DFT results

With r2SCAN ΔSCF, we obtain for a Zn atom (neighbours O at 1.89, 1.97, 1.97 and 2.05 Å; nearest metal Zn at 2.77 Å) in a-InGaZnO4 at a low density of 5.24 g/cm³ (defect-free, melt-quenched sample 1) (remark: not checked against measurements; a learned potential made the glass) a zinc 2p core-level binding energy minus its mean value in the film without defects of 0.12 eV.